Computed values

* diamond cubic silicon in No. 227, nitrogen interstitial (N(i)), charge 0, spin 1/2, about Cs symmetry, nucleus: Si with 4 Si at 2.37 to 2.46 Å, 3.29 Å from the atom with the most spin: HSE (remark: the isotropic part lacks core polarization) ²⁹Si principal hyperfine coupling constant (smallest in magnitude) -87.2 MHz, middle principal silicon-29 HFC value by magnitude -95.5 MHz, largest-magnitude principal component of A(²⁹Si) -102 MHz
* 3C-silicon carbide in No. 216, vacancy-vacancy pair (V(Si)–V(C)), 3C polytype, charge 0, spin 1, about C3v symmetry, nucleus: Si with 4 C at 1.83 to 1.91 Å, 1.83 Å from the atom with the most spin, mean of 3 alike: HSE (remark: the isotropic part lacks core polarization) ²⁹Si principal hyperfine coupling constant (smallest in magnitude) 12.3 MHz, middle principal silicon-29 HFC value by magnitude 12.4 MHz, largest-magnitude principal component of A(²⁹Si) 12.8 MHz
* alpha-quartz SiO2 in P3221, F on O's site next to P on Si's site, charge -1, spin 1/2, about C1 symmetry, nucleus: Si with 4 O at 1.59 to 1.63 Å, 4.38 Å from the atom with the most spin: HSE (remark: this charge is never the stable one; the isotropic part lacks core polarization) ²⁹Si principal hyperfine coupling constant (smallest in magnitude) -34.5 MHz, middle principal silicon-29 HFC value by magnitude -34.5 MHz, largest-magnitude principal component of A(²⁹Si) -39.1 MHz
* beta-Si3N4 in P63/m, C on N's site next to P on Si's site, charge -1, spin 1/2, on the N site with 3 Si at a mean 1.74 Å, about Cs symmetry, nucleus: Si with 4 N at 1.71 to 1.74 Å, 5.87 Å from the atom with the most spin, mean of 2 alike: HSE (remark: this charge is never the stable one; the isotropic part lacks core polarization) ²⁹Si principal hyperfine coupling constant (smallest in magnitude) -15.0 MHz, middle principal silicon-29 HFC value by magnitude -15.1 MHz, largest-magnitude principal component of A(²⁹Si) -17.6 MHz